Calculations on subsurface interstitial N under the Mo(100) surface (the most weakly bound atom of an adsorbed layer of 10.1 N atoms/nm² (8 per cell), with the others left on the surface, most stable site 2.15 to 4.3 Å deep) with rev-vdW-DF2 yield a height of N above the clean surface's top atoms of -2.78 Å, a distance from N to the nearest Mo of 1.98 Å, a distance from N to the nearest other N of the layer of 3.75 Å and a Bader charge of N of -1.44 e.
With rev-vdW-DF2, we obtain for interstitial N in the subsurface of Al-terminated Al3Ti(110) (the most weakly bound atom of an adsorbed layer of 5.7 N atoms/nm² (4 per cell), with the others left on the surface, most stable site 2.15 to 5 Å deep) a height of N above the clean surface's top atoms of -2.66 Å, a distance from N to the nearest Al of 1.96 Å, a distance from N to the nearest Ti of 2.00 Å, a distance from N to the nearest other N of the layer of 2.78 Å and a Bader charge of N of -2.25 e.
With rev-vdW-DF2, we obtain for the transition state for N diffusion into Sc-terminated ScSi(010) (axes c < a < b, 1.7 N atoms/nm², between its most stable site up to 2.15 Å deep and that 2.15 to 4.3 Å deep) a height of N above the clean surface's top atoms of -3.10 Å, a distance from N to the nearest Si of 1.75 Å, a distance from N to the nearest Sc of 2.01 Å and a Bader charge of N of -1.89 e.
With rev-vdW-DF2, we obtain for atomic N on the Al/Rh-terminated RhAl(110) surface (1.3 N atoms/nm², most stable site) a height of N above the clean surface's top atoms of 0.69 Å, a distance from N to the nearest Al of 1.82 Å, a distance from N to the nearest Rh of 2.26 Å and a Bader charge of N of -1.65 e.